## amorphous oxide of In and Ga in the atomic ratio 1:5, Ga atom (bonded to 5 O; 3.34 Å from the defect) at an O vacancy holding one H (charge +1; as H on metal; the missing O was bonded to 3 Ga; nearest metals Ga at 1.9 Å, Ga at 2.1 Å, Ga at 2.4 Å, Ga at 3.4 Å and Ga at 3.6 Å)
HSE06 on r²SCAN geometries results
remark: such values missed their lab check; a learned potential made the glass; includes a lasting rearrangement of the glass
quadrupole coupling C_Q of ⁷¹Ga: 3.5 MHz

## a-In–Ga–Zn–O with cation ratio In:Ga:Zn = 2:3:1, Ga atom (with a share of the trapped electrons; neighbours O at 1.96, 1.96 and 1.99 Å; nearest metal Zn at 2.32 Å; 2.84 Å from the defect) at interstitial H (charge -1; as a hydroxyl; nearest metals In at 2.6 Å, Ga at 2.8 Å, In at 2.9 Å, Ga at 3.0 Å and In at 3.1 Å)
LAK on r²SCAN geometries results
remark: such values missed their lab check; a learned potential made the glass; metals trap two of the electrons, and in HSE06 such forms are almost never as stable as charge +1; includes a lasting rearrangement of the glass
quadrupole coupling C_Q of ⁷¹Ga: -32.8 MHz
field-gradient asymmetry η: 0.50

## amorphous oxide of In and Ga in the atomic ratio 1:2, Ga atom (bonded to 5 O; 2.70 Å from the defect) at an O vacancy holding two H (charge 0; as two H on metals; the missing O was bonded to 3 Ga; nearest metals Ga at 1.9 Å, Ga at 2.3 Å, Ga at 2.4 Å, Ga at 2.9 Å and Ga at 3.0 Å)
DFT (r2SCAN) results
remark: such values missed their lab check; a learned potential made the glass; the sign means little, as η is near 1
quadrupole coupling C_Q of ⁷¹Ga: -12.2 MHz
field-gradient asymmetry η: 0.92

## amorphous oxide of Ga and Zn in the atomic ratio 5:1, Ga atom (bonded to 4 O; 2.93 Å from the defect) at interstitial H (charge -1; as a hydroxyl; nearest metals Ga at 2.4 Å, Ga at 2.5 Å, Ga at 2.9 Å, Ga at 3.0 Å and Ga at 3.2 Å)
LAK on r²SCAN geometries results
remark: such values missed their lab check; a learned potential made the glass; metals trap two of the electrons; includes a lasting rearrangement of the glass
quadrupole coupling C_Q of ⁷¹Ga: -22.5 MHz

## amorphous In-Ga-Zn oxide (In:Ga:Zn = 1:2:1), Ga atom (bonded to 4 O; 3.17 Å from the defect) at interstitial H (charge -1; as H on metal; nearest metals Zn at 1.6 Å, Ga at 1.8 Å, Ga at 2.6 Å, Ga at 3.2 Å and In at 3.2 Å)
HSE06 on r²SCAN geometries results
remark: such values missed their lab check; a learned potential made the glass; usually not the lowest form at this charge; includes a lasting rearrangement of the glass; the sign means little, as η is near 1
quadrupole coupling C_Q of ⁷¹Ga: 16.2 MHz

## amorphous oxide of Ga and Zn in the atomic ratio 1:1, Ga atom (bonded to 5 O at 1.88 to 2.02 Å), no defects, quench #3
DFT (r2SCAN) results
remark: such values missed their lab check; a learned potential made the glass
quadrupole coupling C_Q of ⁷¹Ga: -23.5 MHz
field-gradient asymmetry η: 0.66

## amorphous oxide of Ga and Zn in the atomic ratio 1:5, Ga atom (bonded to 4 O; 2.37 Å from the defect) at an O vacancy holding one H (charge -1; as H on metal; the missing O was bonded to 1 Ga and 3 Zn; nearest metals Ga at 1.6 Å, Zn at 1.7 Å, Zn at 2.1 Å, Zn at 2.2 Å and Zn at 3.0 Å)
LAK on r²SCAN geometries results
remark: such values missed their lab check; a learned potential made the glass; it may ionize in a larger cell; metals trap two of the electrons, and in HSE06 such forms are almost never as stable as charge +1
quadrupole coupling C_Q of ⁷¹Ga: 16.6 MHz

## a-In–Ga–Zn–O with cation ratio In:Ga:Zn = 1:3:2, Ga atom (bonded to 4 O; 3.91 Å from the defect) at interstitial H (charge +1; as a hydroxyl; nearest metals Zn at 2.2 Å, Zn at 2.4 Å, In at 2.6 Å, Zn at 2.6 Å and Ga at 2.9 Å)
LAK on r²SCAN geometries results
remark: such values missed their lab check; a learned potential made the glass
quadrupole coupling C_Q of ⁷¹Ga: -28.0 MHz

## amorphous-phase Ga2O3, Ga atom (bonded to 5 O; 2.64 Å from the defect) (the higher in coupling of 2 such) at an O vacancy holding two H (charge +2; as one H on metal and a hydroxyl; the missing O was bonded to 3 Ga; nearest metals Ga at 1.7 Å, Ga at 2.1 Å, Ga at 2.9 Å, Ga at 3.3 Å and Ga at 3.4 Å)
HSE06 on r²SCAN geometries results
remark: such values missed their lab check; a learned potential made the glass
quadrupole coupling C_Q of ⁷¹Ga: -13.7 MHz

## a-In–Ga–Zn–O with cation ratio In:Ga:Zn = 4:1:1, Ga atom (bonded to 5 O at 1.86 to 1.98 Å), no defects, quench #7
DFT (r2SCAN) results
remark: such values missed their lab check; a learned potential made the glass
quadrupole coupling C_Q of ⁷¹Ga: 10.6 MHz
field-gradient asymmetry η: 0.61

## amorphous oxide of In and Ga in the atomic ratio 3:1, Ga atom (bonded to 5 O at 1.90 to 2.07 Å), no defects, quench #8
DFT (r2SCAN) results
remark: such values missed their lab check; a learned potential made the glass
quadrupole coupling C_Q of ⁷¹Ga: -12.6 MHz
field-gradient asymmetry η: 0.62

## a-In–Ga–Zn–O with cation ratio In:Ga:Zn = 1:3:6, Ga atom (bonded to 4 O at 1.81 to 1.83 Å), no defects, quench #8
DFT (r2SCAN) results
remark: such values missed their lab check; a learned potential made the glass
quadrupole coupling C_Q of ⁷¹Ga: -5.0 MHz
field-gradient asymmetry η: 0.53

## a-In–Ga–Zn–O with cation ratio In:Ga:Zn = 1:4:1, Ga atom (bonded to 4 O; 3.05 Å from the defect) at an O vacancy with one H 2.5 Å away (charge +1; as H on metal; the missing O was bonded to 3 Ga; the metals nearest to the vacant site are Ga at 1.8 Å, Ga at 2.2 Å, Ga at 2.3 Å, Zn at 2.8 Å and Ga at 3.1 Å)
DFT (r2SCAN) results
remark: such values missed their lab check; a learned potential made the glass
quadrupole coupling C_Q of ⁷¹Ga: -14.2 MHz
field-gradient asymmetry η: 0.26

## low-density amorphous InGaZnO4 (5.53 g/cm³), Ga atom (bonded to 4 O; 3.83 Å from the defect) at an O vacancy holding one H (charge -1; as H on metal; the missing O was bonded to 1 Ga and 2 Zn; nearest metals Zn at 1.2 Å, Zn at 1.8 Å, Ga at 1.9 Å, Zn at 3.3 Å and Ga at 3.8 Å)
LAK on r²SCAN geometries results
remark: such values missed their lab check; a learned potential made the glass; it may ionize in a larger cell; metals trap two of the electrons, and in HSE06 such forms are almost never as stable as charge +1
quadrupole coupling C_Q of ⁷¹Ga: -10.4 MHz

## amorphous In-Ga-Zn oxide (In:Ga:Zn = 5:1:6), Ga atom (bonded to 4 O at 1.80 to 1.88 Å), defect-free, quenched sample 5
HSE06 on r²SCAN geometries results
remark: such values missed their lab check; a learned potential made the glass
quadrupole coupling C_Q of ⁷¹Ga: 14.3 MHz

## amorphous oxide of Ga and Zn in the atomic ratio 2:1, Ga atom (bonded to 4 O at 1.82 to 1.88 Å), no defects, quench #7
HSE06 on r²SCAN geometries results
remark: such values missed their lab check; a learned potential made the glass
quadrupole coupling C_Q of ⁷¹Ga: 14.1 MHz